DFT results

HSE06 + Boltzmann transport with a constant relaxation time run on Pd1 Sn3 Sr1 in #107, r2SCAN structure (remark: the same calculation in r2SCAN missed its lab check on Hall coefficients for a constant mean free path; a component's sign depends on the scattering that is assumed) finished: ordinary Hall coefficient for B ∥ a and ωcτ ≪ 1 at 295 K (RH < 0 for electrons) = 3.14 ×10⁻¹⁰ m³/C, low-field ordinary Hall coeff. (295 K, B ∥ c, n-type negative) = 5.36 ×10⁻¹⁰ m³/C, directionally averaged low-field Hall coefficient R0 at T = 295 K = 3.88 ×10⁻¹⁰ m³/C
LAK + Boltzmann transport with a constant mean free path run on Hf2 Ni2 Sn1 in #127, r2SCAN structure (remark: the same calculation in r2SCAN missed its lab check; so anisotropic that a polycrystal's value can lie far from the mean) finished: ordinary Hall coefficient for B ∥ a and ωcτ ≪ 1 at 295 K (RH < 0 for electrons) = 0.657 ×10⁻¹⁰ m³/C, low-field ordinary Hall coeff. (295 K, B ∥ c, n-type negative) = 13.4 ×10⁻¹⁰ m³/C, directionally averaged low-field Hall coefficient R0 at T = 295 K = 4.89 ×10⁻¹⁰ m³/C